Relaxed structures from a DFT study of Sc on Si's site at the C core of the basal 30° Shockley partial in SiC (P63mc)

They can include metastable forms and reference structures, such as a clean host or a free molecule. Learned potentials proposed many of the starting structures, and made any amorphous part.

The defect in the dipole's cell (C448ScSi447, charge +1), relaxed in r2SCAN:
896
Lattice="19.1785 -20.1684 -0.681 18.2296 20.1684 0.7312 0 0 12.3107" pbc="T T T"
Si 20.819 -2.201 0.131
C 15.403 -0.328 0.074
C 17.267 -17.957 0.191
Si 20.837 -17.334 0.201
C 20.898 -5.353 0.24
Si 19.106 -4.73 0.223
C 19.055 -2.834 0.152
C 24.436 -2.799 0.187
Si 15.496 -2.218 0.178
Si 26.213 -2.15 0.208
C 15.551 -15.434 0.283
C 20.887 -15.443 0.253
Si 19.115 -14.809 0.261
C 19.141 -12.914 0.29
C 24.499 -12.922 0.321
Si 15.587 -12.288 0.322
Si 20.927 -12.291 0.293
C 15.593 -10.404 0.321
C 20.932 -10.398 0.303
Si 17.371 -9.772 0.299
Si 22.714 -9.764 0.326
C 12.032 -7.892 0.347
C 17.363 -7.879 0.28
C 22.706 -7.861 0.318
Si 15.584 -7.262 0.291
Si 20.919 -7.246 0.283
C 15.564 -5.375 0.261
Si 13.784 -4.757 0.296
Si 24.473 -4.7 0.279
C 13.743 -2.86 0.251
Si 10.25 -2.386 0.278
C 13.805 -12.904 0.361
C 10.257 -10.391 0.422
C 26.288 -10.4 0.389
Si 12.036 -9.774 0.37
Si 10.25 -7.286 0.408
Si 26.284 -7.216 0.394
C 10.246 -5.408 0.406
C 26.28 -5.3 0.359
Si 28.071 -9.768 0.455
C 28.066 -7.853 0.478
Si 8.471 -4.777 0.495
Si 29.894 -4.703 0.54
C 8.473 -2.872 0.537
C 31.671 -5.348 0.595
C 29.935 -2.8 0.596
C 3.213 -2.847 0.669
Si 4.992 -2.224 0.654
Si 31.752 -2.194 0.685
Sc 8.806 0.103 0.725
C 5.071 -0.333 0.761
C 31.873 -0.297 0.83
Si 3.324 0.31 0.783
Si 35.418 0.322 0.836
Si 30.147 0.352 0.897
C 3.425 2.201 0.885
C 30.203 2.244 1.021
Si 7.075 2.788 0.98
Si 33.742 2.847 0.958
C 7.084 4.697 1.014
Si 5.304 5.341 0.975
Si 7.111 7.862 1.048
C 8.88 2.246 1.086
Si 28.487 2.974 1.142
Si 10.696 5.307 1.141
Si 32.02 5.377 1.066
C 10.691 7.221 1.133
C 28.488 4.824 1.162
Si 26.709 5.424 1.242
C 26.708 7.297 1.231
Si 12.473 7.857 1.211
Si 28.487 7.906 1.17
C 12.465 9.757 1.219
Si 24.925 10.399 1.225
C 24.927 12.279 1.219
Si 12.472 12.922 1.248
C 24.997 2.255 1.322
C 12.498 4.689 1.264
C 23.183 4.754 1.324
Si 16.078 5.352 1.329
Si 21.403 5.375 1.344
C 16.053 7.248 1.286
C 21.384 7.265 1.31
Si 17.827 7.878 1.305
Si 23.152 7.898 1.284
C 17.818 9.766 1.293
C 23.149 9.776 1.265
Si 14.249 10.391 1.263
Si 19.595 10.4 1.292
C 14.252 12.293 1.282
C 19.601 12.292 1.299
Si 17.826 12.915 1.308
Si 23.154 12.905 1.268
C 17.849 14.805 1.339
C 23.168 14.784 1.3
Si 16.079 15.438 1.338
Si 21.405 15.43 1.338
C 14.344 2.193 1.42
C 19.71 2.216 1.429
Si 12.526 2.794 1.362
Si 17.92 2.839 1.426
Si 23.219 2.869 1.375
C 17.867 4.727 1.359
C 16.127 17.334 1.398
Si 17.919 17.964 1.418
C 23.349 -0.298 1.533
Si 19.811 0.322 1.535
Si 25.069 0.361 1.452
C 17.995 19.859 1.497
C 18.065 -0.321 1.57
Si 14.454 0.304 1.584
C 19.927 -17.959 1.725
Si 18.167 -17.328 1.74
C 16.396 -2.846 1.718
C 21.733 -2.823 1.693
Si 18.153 -2.21 1.678
Si 23.501 -2.185 1.691
C 12.646 -0.347 1.66
C 18.214 -15.439 1.794
Si 16.448 -14.804 1.822
Si 21.791 -14.813 1.803
C 21.817 -12.914 1.832
Si 18.253 -12.29 1.833
C 18.26 -10.401 1.838
Si 20.04 -9.769 1.838
C 14.694 -7.88 1.839
C 20.031 -7.872 1.823
Si 18.249 -7.253 1.812
C 18.227 -5.365 1.774
C 23.582 -5.334 1.819
Si 16.443 -4.739 1.782
Si 21.782 -4.72 1.773
C 27.203 -2.725 1.82
Si 12.827 -2.23 1.78
C 16.471 -12.913 1.852
Si 12.925 -12.274 1.91
Si 23.606 -12.293 1.856
C 12.927 -10.398 1.901
C 23.609 -10.394 1.872
Si 14.703 -9.771 1.862
Si 25.393 -9.761 1.918
C 25.388 -7.847 1.922
Si 12.913 -7.267 1.874
Si 23.597 -7.233 1.862
C 12.894 -5.377 1.852
Si 11.112 -4.762 1.929
Si 27.189 -4.663 1.905
C 11.062 -2.821 1.916
Si 9.363 -9.774 1.969
C 9.361 -7.898 1.953
Si 7.586 -7.275 2.016
Si 28.966 -7.226 2.034
C 7.593 -5.398 2.041
C 28.974 -5.317 2.049
Si 5.826 -4.756 2.106
Si 29.043 -2.171 2.133
Si 32.581 -4.723 2.157
C 5.851 -2.87 2.171
C 32.628 -2.824 2.223
Si 7.617 -2.251 2.167
Si 2.342 -2.208 2.22
Si 34.43 -2.202 2.264
C 2.411 -0.314 2.301
Si 0.662 0.319 2.319
Si 5.97 0.29 2.331
C 7.659 -0.41 2.408
C 29.251 -0.291 2.429
C 34.515 -0.306 2.363
Si 32.763 0.331 2.394
Si 27.621 0.551 2.408
Si 4.339 2.825 2.445
C 6.111 2.182 2.473
C 32.844 2.22 2.492
C 4.389 4.719 2.498
Si 31.099 2.867 2.561
C 31.125 4.751 2.611
Si 8.002 5.32 2.576
C 8.007 7.232 2.595
C 27.614 2.364 2.703
Si 9.773 2.777 2.655
C 9.802 4.687 2.666
Si 29.372 5.421 2.692
C 29.376 7.294 2.7
Si 9.793 7.854 2.663
C 9.787 9.761 2.685
Si 11.57 10.394 2.749
Si 25.844 2.926 2.83
C 25.827 4.792 2.8
Si 13.395 5.334 2.805
Si 24.052 5.401 2.846
C 13.376 7.235 2.765
C 24.043 7.282 2.821
Si 15.154 7.868 2.813
Si 20.492 7.886 2.847
Si 25.816 7.905 2.776
C 15.144 9.761 2.808
C 20.485 9.77 2.83
C 25.815 9.777 2.756
Si 16.925 10.395 2.83
Si 22.26 10.402 2.809
C 11.569 12.303 2.773
C 16.93 12.292 2.843
C 22.265 12.288 2.81
Si 15.152 12.916 2.831
Si 20.492 12.914 2.839
C 11.608 2.151 2.902
C 22.36 2.23 2.934
Si 15.242 2.827 2.949
C 15.193 4.716 2.869
C 20.529 4.736 2.894
Si 18.745 5.363 2.89
C 18.721 7.256 2.851
C 15.176 14.809 2.861
C 20.512 14.8 2.871
Si 18.746 15.436 2.888
C 18.788 17.329 2.947
C 26.055 -0.25 3.01
C 17.041 2.207 2.973
Si 20.577 2.85 2.954
C 15.402 -0.333 3.115
C 20.707 -0.312 3.094
Si 17.151 0.312 3.08
Si 22.449 0.337 3.052
C 19.054 -2.834 3.231
Si 15.492 -2.222 3.242
Si 20.817 -2.201 3.21
C 17.267 -17.956 3.269
Si 20.831 -17.329 3.278
C 20.884 -15.439 3.331
Si 19.113 -14.807 3.339
C 15.563 -5.375 3.335
C 20.897 -5.354 3.319
Si 19.106 -4.73 3.302
C 13.741 -2.864 3.308
C 24.449 -2.788 3.264
Si 26.234 -2.131 3.288
Si 11.781 0.271 3.28
C 15.551 -15.434 3.36
C 13.806 -12.903 3.438
C 19.139 -12.912 3.368
C 24.498 -12.92 3.398
Si 15.587 -12.287 3.398
Si 20.926 -12.29 3.371
C 15.593 -10.404 3.395
C 20.932 -10.397 3.381
Si 12.037 -9.775 3.446
Si 17.37 -9.772 3.376
Si 22.714 -9.764 3.404
C 12.033 -7.894 3.424
C 17.362 -7.879 3.356
C 22.706 -7.862 3.397
Si 15.583 -7.261 3.369
Si 20.918 -7.246 3.361
C 26.282 -5.3 3.436
Si 13.784 -4.757 3.369
Si 24.478 -4.694 3.356
C 10.256 -10.391 3.5
C 26.288 -10.4 3.467
Si 28.071 -9.767 3.533
Si 10.253 -7.289 3.476
Si 26.285 -7.215 3.471
C 10.248 -5.418 3.477
C 28.067 -7.853 3.556
Si 8.474 -4.795 3.583
Si 29.893 -4.703 3.622
Si 10.217 -2.312 3.582
C 31.67 -5.348 3.673
C 8.473 -2.93 3.654
C 3.207 -2.847 3.744
C 29.931 -2.799 3.683
Si 4.98 -2.215 3.732
Si 31.747 -2.19 3.767
C 5.028 -0.323 3.836
C 31.851 -0.293 3.921
Si 3.298 0.317 3.858
Si 8.555 0.275 3.894
Si 35.419 0.322 3.914
Si 30.107 0.362 3.991
C 3.416 2.207 3.962
Si 7.029 2.809 4.045
Si 33.742 2.848 4.036
C 10.202 -0.5 4.141
C 8.81 2.153 4.122
C 30.204 2.243 4.103
C 7.08 4.702 4.091
Si 5.298 5.346 4.052
Si 32.021 5.377 4.143
Si 7.111 7.863 4.127
Si 28.482 2.935 4.227
C 28.485 4.801 4.243
Si 10.704 5.319 4.218
C 10.695 7.228 4.215
Si 28.487 7.908 4.247
C 12.507 4.697 4.338
Si 26.711 5.419 4.32
C 26.709 7.294 4.308
Si 12.475 7.86 4.29
C 12.467 9.76 4.297
C 23.149 9.776 4.342
Si 14.249 10.392 4.341
Si 24.925 10.4 4.301
C 24.927 12.281 4.294
Si 12.472 12.923 4.326
Si 23.154 12.907 4.345
C 25 2.263 4.396
Si 12.54 2.805 4.428
C 17.867 4.726 4.436
C 23.183 4.754 4.401
Si 16.077 5.351 4.407
Si 21.403 5.376 4.421
C 16.053 7.247 4.363
C 21.384 7.265 4.387
Si 17.827 7.877 4.383
Si 23.152 7.898 4.362
C 17.817 9.766 4.371
Si 19.595 10.399 4.37
C 14.253 12.294 4.36
C 19.601 12.292 4.378
Si 17.826 12.915 4.387
C 17.849 14.805 4.418
C 23.168 14.788 4.375
Si 16.079 15.438 4.416
Si 21.404 15.431 4.414
Si 25.11 0.378 4.512
C 14.362 2.194 4.492
C 19.708 2.215 4.507
Si 17.918 2.837 4.503
Si 23.221 2.87 4.451
C 16.127 17.334 4.476
Si 17.919 17.964 4.496
C 18.047 -0.32 4.646
C 23.372 -0.289 4.599
Si 14.538 0.301 4.647
Si 19.8 0.321 4.612
C 17.995 19.859 4.578
C 12.846 -0.365 4.722
C 19.927 -17.959 4.804
Si 18.166 -17.328 4.819
Si 21.784 -4.719 4.85
C 16.386 -2.843 4.794
C 21.738 -2.82 4.768
Si 18.146 -2.21 4.754
Si 23.507 -2.178 4.764
C 18.213 -15.439 4.872
Si 16.447 -14.804 4.9
Si 21.789 -14.811 4.881
C 16.47 -12.912 4.93
C 21.816 -12.913 4.909
Si 18.253 -12.289 4.911
Si 23.606 -12.295 4.935
C 18.259 -10.401 4.915
Si 14.708 -9.778 4.939
Si 20.039 -9.769 4.916
C 14.706 -7.895 4.917
C 20.03 -7.872 4.901
Si 18.247 -7.254 4.89
Si 23.598 -7.233 4.939
C 12.929 -5.42 4.929
C 18.224 -5.364 4.851
C 23.583 -5.334 4.894
Si 16.439 -4.739 4.859
C 27.196 -2.732 4.901
Si 12.874 -2.259 4.857
Si 12.925 -12.274 4.987
C 12.929 -10.398 4.978
C 23.61 -10.396 4.951
Si 9.364 -9.772 5.047
Si 25.394 -9.761 4.996
C 9.363 -7.894 5.03
C 25.388 -7.847 5
Si 12.931 -7.288 4.951
Si 11.155 -4.839 5.001
Si 27.188 -4.665 4.983
C 11.169 -3.009 4.991
Si 7.585 -7.281 5.096
Si 28.965 -7.227 5.112
C 7.586 -5.411 5.121
C 28.973 -5.32 5.127
Si 5.824 -4.755 5.182
Si 32.582 -4.724 5.234
C 5.838 -2.869 5.246
Si 7.597 -2.246 5.207
Si 29.021 -2.158 5.214
C 32.631 -2.826 5.298
Si 2.345 -2.208 5.3
Si 34.431 -2.202 5.341
C 7.605 -0.356 5.35
C 2.414 -0.313 5.389
C 34.519 -0.306 5.438
Si 0.662 0.319 5.403
Si 5.914 0.304 5.393
C 29.16 -0.263 5.496
Si 32.771 0.333 5.465
C 6.095 2.19 5.547
Si 4.329 2.832 5.523
C 32.846 2.221 5.569
Si 31.101 2.869 5.636
C 4.386 4.722 5.575
Si 8.004 5.313 5.65
Si 9.796 2.747 5.707
C 9.801 4.661 5.72
C 31.126 4.752 5.688
C 8.009 7.226 5.671
Si 9.794 7.854 5.742
C 27.592 2.366 5.78
Si 29.373 5.423 5.762
C 13.377 7.234 5.845
C 29.376 7.295 5.775
C 9.787 9.761 5.763
C 25.815 9.778 5.833
Si 11.57 10.394 5.826
C 10.245 -0.515 5.898
Si 25.832 2.933 5.907
C 15.194 4.715 5.949
C 25.823 4.796 5.879
Si 13.397 5.331 5.885
Si 24.049 5.403 5.924
C 18.722 7.256 5.928
C 24.042 7.283 5.899
Si 15.155 7.868 5.891
Si 20.493 7.886 5.924
Si 25.816 7.906 5.853
C 15.144 9.761 5.886
C 20.485 9.77 5.907
Si 16.925 10.395 5.908
Si 22.26 10.403 5.887
C 11.569 12.303 5.851
C 16.93 12.291 5.921
C 22.266 12.29 5.888
Si 15.152 12.915 5.909
Si 20.493 12.915 5.917
C 15.176 14.808 5.939
C 20.513 14.801 5.949
C 11.642 2.157 5.955
C 22.362 2.23 6.01
Si 15.242 2.826 6.027
Si 20.578 2.849 6.03
C 20.53 4.736 5.971
Si 18.746 5.363 5.967
Si 18.746 15.436 5.967
C 18.789 17.33 6.026
C 25.968 -0.282 6.076
Si 22.458 0.337 6.12
Si 27.603 0.553 6.082
C 17.042 2.207 6.055
C 15.406 -0.331 6.221
C 20.713 -0.312 6.165
Si 11.874 0.268 6.177
Si 17.153 0.313 6.176
C 17.266 -17.956 6.348
C 19.056 -2.834 6.305
C 24.436 -2.798 6.343
Si 15.498 -2.22 6.33
Si 20.819 -2.201 6.285
Si 20.833 -17.333 6.358
C 15.551 -15.434 6.439
C 20.886 -15.442 6.41
Si 19.114 -14.809 6.417
C 19.14 -12.913 6.446
Si 20.927 -12.291 6.449
C 17.363 -7.88 6.435
Si 15.585 -7.263 6.446
Si 20.919 -7.246 6.438
C 15.566 -5.378 6.415
C 20.898 -5.354 6.395
Si 13.787 -4.76 6.449
Si 19.107 -4.73 6.378
Si 24.473 -4.7 6.434
C 13.75 -2.867 6.403
Si 26.213 -2.15 6.363
C 13.805 -12.904 6.516
C 24.502 -12.927 6.475
Si 15.586 -12.288 6.477
C 15.593 -10.405 6.476
C 20.932 -10.398 6.459
C 26.288 -10.403 6.545
Si 12.037 -9.777 6.524
Si 17.371 -9.773 6.455
Si 22.714 -9.765 6.482
C 12.034 -7.896 6.502
C 22.706 -7.861 6.474
Si 26.284 -7.215 6.549
C 26.28 -5.3 6.515
Si 10.249 -2.324 6.466
C 10.257 -10.393 6.577
Si 28.07 -9.768 6.611
C 28.066 -7.853 6.634
Si 10.253 -7.291 6.561
C 10.249 -5.422 6.558
Si 8.478 -4.79 6.644
Si 29.894 -4.703 6.696
C 8.489 -2.915 6.686
C 31.671 -5.348 6.75
C 3.214 -2.845 6.825
C 29.935 -2.8 6.751
Si 4.992 -2.221 6.812
Si 31.752 -2.194 6.84
Si 8.668 0.25 6.769
C 5.063 -0.329 6.926
Si 3.316 0.312 6.947
C 31.873 -0.297 6.985
Si 35.414 0.322 6.993
C 3.422 2.202 7.042
Si 30.147 0.352 7.052
Si 7.051 2.785 7.113
Si 33.741 2.848 7.114
Si 5.304 5.336 7.129
C 8.854 2.116 7.17
C 30.203 2.244 7.176
C 7.092 4.684 7.165
Si 32.02 5.377 7.222
Si 7.113 7.859 7.204
Si 28.487 2.974 7.298
C 28.488 4.823 7.317
Si 10.699 5.298 7.291
C 10.692 7.214 7.289
Si 28.487 7.905 7.325
C 12.502 4.687 7.417
Si 26.708 5.424 7.397
C 16.054 7.248 7.441
C 26.708 7.297 7.386
Si 12.473 7.855 7.367
Si 23.152 7.897 7.44
C 12.465 9.756 7.374
C 17.818 9.766 7.449
C 23.148 9.774 7.42
Si 14.248 10.391 7.419
Si 19.595 10.399 7.448
Si 24.924 10.397 7.38
C 14.252 12.292 7.438
C 24.926 12.276 7.373
Si 12.472 12.922 7.404
Si 23.155 12.908 7.423
C 24.997 2.255 7.477
Si 12.532 2.791 7.503
Si 23.219 2.869 7.531
C 17.869 4.727 7.514
C 23.183 4.753 7.479
Si 16.08 5.352 7.483
Si 21.402 5.375 7.499
C 21.384 7.264 7.465
Si 17.828 7.878 7.461
C 19.601 12.292 7.455
Si 17.826 12.915 7.464
C 17.849 14.804 7.495
C 23.171 14.79 7.455
Si 16.079 15.438 7.494
Si 21.406 15.431 7.493
Si 25.069 0.361 7.607
C 14.35 2.191 7.572
C 19.712 2.216 7.584
Si 17.922 2.839 7.58
C 16.125 17.334 7.554
Si 17.916 17.964 7.575
C 18.07 -0.322 7.721
C 23.348 -0.298 7.689
Si 14.472 0.299 7.732
Si 19.813 0.322 7.688
C 17.989 19.859 7.657
C 21.733 -2.823 7.848
Si 18.156 -2.211 7.831
Si 23.501 -2.185 7.846
C 12.693 -0.358 7.804
C 19.928 -17.959 7.882
Si 18.167 -17.328 7.896
C 18.214 -15.439 7.95
C 18.229 -5.366 7.929
Si 16.445 -4.741 7.936
Si 21.782 -4.72 7.928
C 16.401 -2.848 7.87
Si 12.841 -2.242 7.93
Si 16.448 -14.804 7.978
Si 21.795 -14.818 7.958
C 16.471 -12.913 8.007
C 21.82 -12.917 7.986
Si 18.253 -12.291 7.989
Si 23.608 -12.297 8.012
C 18.26 -10.402 7.993
C 23.61 -10.398 8.028
Si 14.705 -9.774 8.017
Si 20.04 -9.769 7.994
C 14.697 -7.884 7.995
C 20.032 -7.872 7.979
Si 12.917 -7.273 8.028
Si 18.25 -7.254 7.967
Si 23.597 -7.233 8.017
C 12.901 -5.388 8.006
C 23.582 -5.334 7.975
C 27.203 -2.725 7.976
Si 12.925 -12.275 8.065
C 12.928 -10.4 8.056
Si 9.363 -9.778 8.124
Si 25.394 -9.763 8.073
C 9.361 -7.904 8.107
C 25.387 -7.848 8.078
Si 11.122 -4.776 8.073
Si 27.189 -4.663 8.06
C 11.085 -2.858 8.059
Si 7.587 -7.282 8.17
Si 28.965 -7.227 8.19
C 7.595 -5.41 8.192
C 28.974 -5.317 8.204
Si 5.836 -4.753 8.259
Si 32.58 -4.724 8.313
C 5.874 -2.86 8.322
Si 7.664 -2.264 8.266
Si 29.043 -2.171 8.288
C 7.834 -0.375 8.35
C 32.627 -2.824 8.378
Si 2.342 -2.208 8.375
Si 34.429 -2.202 8.42
C 2.408 -0.314 8.459
C 34.513 -0.306 8.52
Si 0.66 0.319 8.477
Si 6.025 0.281 8.452
C 29.251 -0.291 8.584
Si 32.762 0.331 8.55
Si 27.621 0.551 8.564
C 6.131 2.169 8.621
C 32.843 2.22 8.648
Si 4.348 2.815 8.599
Si 31.098 2.867 8.716
C 4.397 4.71 8.652
Si 8.004 5.304 8.729
C 8.01 7.22 8.749
Si 9.788 2.721 8.798
C 9.796 4.643 8.797
C 31.125 4.751 8.767
Si 29.372 5.42 8.847
Si 9.793 7.85 8.816
C 9.787 9.758 8.839
C 27.613 2.364 8.858
C 13.377 7.233 8.92
C 29.376 7.294 8.856
Si 25.816 7.904 8.932
C 25.814 9.775 8.911
Si 11.569 10.393 8.904
C 11.569 12.302 8.928
C 11.624 2.135 9.043
Si 25.844 2.926 8.985
C 15.195 4.716 9.023
C 20.529 4.736 9.05
C 25.827 4.792 8.955
Si 13.398 5.332 8.958
Si 18.745 5.363 9.046
Si 24.051 5.4 9.002
C 18.722 7.256 9.007
C 24.043 7.281 8.976
Si 15.155 7.868 8.968
Si 20.492 7.886 9.002
C 15.144 9.761 8.964
C 20.485 9.77 8.985
Si 16.925 10.395 8.985
Si 22.26 10.402 8.964
C 16.93 12.292 8.998
C 22.265 12.288 8.964
Si 15.152 12.915 8.986
Si 20.493 12.914 8.994
C 15.175 14.808 9.017
C 20.513 14.8 9.026
Si 18.746 15.436 9.044
C 17.046 2.207 9.128
C 22.36 2.23 9.089
Si 15.246 2.828 9.1
Si 20.577 2.85 9.109
C 18.789 17.329 9.102
C 20.707 -0.312 9.249
C 26.055 -0.25 9.165
Si 17.164 0.312 9.233
Si 22.449 0.337 9.208
C 15.424 -0.335 9.264
C 17.267 -17.957 9.425
Si 20.84 -17.334 9.434
C 19.054 -2.834 9.387
C 24.448 -2.788 9.419
Si 15.503 -2.223 9.394
Si 20.817 -2.2 9.366
Si 26.233 -2.131 9.444
Si 11.839 0.255 9.377
C 15.552 -15.434 9.516
C 20.889 -15.444 9.487
Si 19.116 -14.81 9.494
C 19.141 -12.914 9.523
Si 20.928 -12.292 9.526
C 20.932 -10.399 9.536
Si 17.371 -9.774 9.532
C 17.364 -7.881 9.512
Si 15.586 -7.264 9.524
Si 20.919 -7.246 9.516
C 15.568 -5.379 9.49
C 20.897 -5.354 9.474
Si 13.79 -4.764 9.521
Si 19.106 -4.73 9.457
Si 24.478 -4.694 9.511
C 13.756 -2.873 9.459
C 13.806 -12.904 9.594
C 24.502 -12.927 9.553
Si 15.587 -12.288 9.553
C 15.593 -10.405 9.551
C 26.288 -10.403 9.622
Si 12.038 -9.778 9.601
Si 22.714 -9.766 9.559
C 12.036 -7.898 9.579
C 22.706 -7.862 9.552
Si 10.254 -7.298 9.629
Si 26.284 -7.216 9.626
C 10.252 -5.43 9.627
C 26.282 -5.3 9.591
C 10.256 -10.391 9.656
Si 28.07 -9.769 9.688
C 28.066 -7.854 9.711
Si 8.477 -4.806 9.726
Si 10.24 -2.361 9.675
C 31.67 -5.349 9.828
Si 29.893 -4.703 9.777
C 8.485 -2.943 9.781
C 29.931 -2.8 9.839
C 3.214 -2.847 9.895
Si 4.993 -2.222 9.88
Si 31.746 -2.19 9.923
C 5.069 -0.329 9.961
Si 8.61 0.229 9.991
Si 3.324 0.311 9.999
C 31.851 -0.293 10.077
Si 35.42 0.322 10.07
Si 30.107 0.362 10.147
C 3.43 2.2 10.117
C 10.289 -0.552 10.194
Si 7.05 2.786 10.204
Si 33.742 2.848 10.191
C 7.09 4.685 10.246
Si 5.305 5.335 10.209
C 8.834 2.113 10.273
C 30.204 2.243 10.258
Si 32.021 5.377 10.299
Si 7.112 7.858 10.281
Si 28.482 2.935 10.383
C 28.485 4.801 10.399
Si 10.701 5.302 10.363
C 10.693 7.217 10.362
Si 12.474 7.855 10.443
Si 28.486 7.907 10.403
C 12.506 4.69 10.488
Si 26.71 5.418 10.475
C 16.053 7.247 10.519
C 21.384 7.265 10.543
C 26.709 7.294 10.464
Si 17.827 7.877 10.539
Si 23.152 7.898 10.517
C 12.465 9.756 10.452
C 17.817 9.766 10.526
C 23.149 9.776 10.497
Si 14.248 10.391 10.496
Si 19.595 10.399 10.526
Si 24.925 10.4 10.458
C 14.252 12.293 10.515
C 19.601 12.292 10.533
C 24.928 12.281 10.452
Si 12.472 12.922 10.481
Si 17.826 12.915 10.542
Si 23.155 12.906 10.498
C 23.17 14.786 10.526
C 14.368 2.196 10.645
C 24.999 2.263 10.551
Si 12.544 2.8 10.573
Si 23.22 2.87 10.606
C 17.866 4.726 10.592
C 23.183 4.754 10.556
Si 16.077 5.351 10.562
Si 21.403 5.376 10.576
C 17.85 14.804 10.573
Si 16.08 15.438 10.571
Si 21.406 15.43 10.567
C 16.128 17.334 10.631
Si 25.109 0.378 10.668
C 19.708 2.215 10.663
Si 17.918 2.837 10.659
Si 17.919 17.963 10.652
C 17.995 19.858 10.734
C 12.89 -0.364 10.846
C 18.049 -0.32 10.805
C 23.371 -0.289 10.754
Si 14.571 0.306 10.793
Si 19.802 0.321 10.77
C 21.737 -2.82 10.924
Si 18.147 -2.209 10.912
Si 23.506 -2.178 10.92
C 19.932 -17.961 10.958
Si 18.169 -17.33 10.973
C 18.215 -15.44 11.027
Si 21.794 -14.816 11.036
Si 18.247 -7.254 11.045
C 18.224 -5.364 11.007
C 23.583 -5.335 11.049
Si 16.439 -4.739 11.015
Si 21.784 -4.718 11.005
C 16.387 -2.842 10.952
Si 12.893 -2.263 11
Si 16.449 -14.805 11.055
C 16.47 -12.912 11.085
C 21.818 -12.916 11.064
Si 12.925 -12.274 11.143
Si 18.253 -12.29 11.067
Si 23.607 -12.296 11.089
C 12.929 -10.398 11.134
C 18.26 -10.402 11.071
C 23.61 -10.396 11.105
Si 14.709 -9.779 11.095
Si 20.039 -9.769 11.071
C 14.709 -7.897 11.072
C 20.03 -7.872 11.056
Si 12.934 -7.293 11.106
Si 23.598 -7.233 11.093
C 12.936 -5.427 11.084
Si 11.161 -4.864 11.15
Si 27.188 -4.665 11.138
C 11.186 -3.033 11.115
C 27.196 -2.732 11.056
Si 9.365 -9.772 11.203
Si 25.394 -9.762 11.15
C 9.364 -7.892 11.187
C 25.388 -7.847 11.155
Si 7.587 -7.278 11.253
Si 28.965 -7.228 11.267
C 7.589 -5.402 11.277
C 28.973 -5.32 11.282
Si 5.819 -4.764 11.337
Si 7.586 -2.268 11.317
Si 32.582 -4.725 11.389
C 5.831 -2.888 11.399
Si 29.021 -2.158 11.369
C 7.603 -0.438 11.352
C 32.631 -2.826 11.453
Si 2.35 -2.209 11.452
Si 34.431 -2.202 11.496
C 2.43 -0.315 11.533
Si 5.96 0.282 11.537
C 34.519 -0.306 11.593
Si 0.671 0.317 11.553
Si 32.771 0.333 11.62
C 10.439 -0.637 11.736
C 29.16 -0.263 11.651
C 6.124 2.173 11.709
C 32.846 2.221 11.725
Si 4.349 2.821 11.682
C 4.393 4.715 11.731
Si 31.101 2.869 11.791
C 31.126 4.752 11.843
Si 8.003 5.31 11.809
C 8.009 7.225 11.827
C 27.592 2.366 11.935
Si 9.793 2.754 11.895
C 9.804 4.668 11.869
Si 29.373 5.423 11.917
C 29.376 7.295 11.931
Si 9.793 7.85 11.893
C 9.787 9.758 11.917
C 25.823 4.796 12.035
Si 13.393 5.328 12.04
C 13.374 7.231 11.999
Si 15.153 7.867 12.046
Si 25.817 7.906 12.008
C 15.143 9.76 12.041
C 25.816 9.778 11.989
Si 11.569 10.393 11.981
Si 22.26 10.402 12.041
C 11.569 12.302 12.006
C 22.266 12.289 12.042
C 11.647 2.162 12.11
Si 25.832 2.933 12.062
C 15.191 4.716 12.105
C 20.53 4.736 12.127
Si 18.746 5.363 12.123
Si 24.049 5.403 12.079
C 18.722 7.256 12.084
C 24.042 7.284 12.054
Si 20.493 7.886 12.08
C 20.485 9.77 12.063
Si 16.925 10.395 12.063
C 16.93 12.291 12.076
Si 15.152 12.915 12.064
Si 20.493 12.915 12.072
C 15.176 14.808 12.094
C 20.515 14.801 12.103
Si 18.748 15.436 12.121
C 25.968 -0.282 12.231
Si 27.603 0.553 12.238
C 17.04 2.207 12.211
C 22.362 2.23 12.166
Si 15.24 2.828 12.184
Si 20.578 2.849 12.186
C 18.793 17.33 12.18
C 20.713 -0.312 12.322
Si 11.93 0.292 12.298
Si 17.153 0.314 12.337
Si 22.457 0.337 12.276
